compound & system & method & remark & result \\
\hline
a-In-Ga-O (cation ratio In:Ga = 3:1) & Ga atom (bonded to 4 O at 1.83 to 1.91 Å), quenched sample no. 1, free of defects & r2SCAN with semicore states & such values missed their lab check; a learned potential made the glass & C_Q(⁷¹Ga) 14.8 MHz \\
HF-dosed m-ZrO$_{2}$(-111), initially clean, at an uptake of 3.0 HF nm⁻² & surface unit cell of 1.33 nm² & r2SCAN+rVV10 & a rebuilt layer, which a real surface needn't reach & E$_{VBM}$ − E$_{vac}$ of the slab -6.51 eV; lowest unoccupied state of the slab, referenced to the vacuum level -2.42 eV \\
H-terminated Si(100)-(2×1), one H per surface dimer atom & reaction Si-H* + BuPO3H2 → Si-O2P(OH)Bu* + H2 (BuPO3H2 = butylphosphonic acid), 1.18 nm² surface unit cell & HSE06-D3(BJ)//r2SCAN+rVV10 & not checked against measurements & reaction energy with the products still adsorbed, referenced to the separated reactants -1.08 eV; ΔE, separated reactants → separated products -1.00 eV; desorption energy E$_{des}$ of the gas-phase product 0.08 eV \\
acac(ads) + HCOOH(ads) → Hacac(ads) + HCOO(ads) on Mo(111) & Hacac: acetylacetone (enol), acac: acetylacetonate & r2SCAN+rVV10//rev-vdW-DF2 & the same calculation in rev-vdW-DF2 missed its lab check & E$_{a}$ relative to separately adsorbed reactants 0.78 eV \\